{"formula": "cuprous oxide (Cu2O)", "sg": "Pn-3m", "case": "-1.5% biaxial strain parallel to (111)", "xc": "DFT-r2SCAN", "energy relative to the unstrained cell [meV/atom]": 0.633, "mean in-plane stress, positive in tension [GPa]": -0.461}
{"formula": "HfSnS4", "sg": "P-3m1", "case": "+1.5% biaxial strain in the (0001) plane", "xc": "vdW-DF-cx", "energy relative to the unstrained cell [meV/atom]": 4.812, "mean in-plane stress, positive in tension [GPa]": 2.268}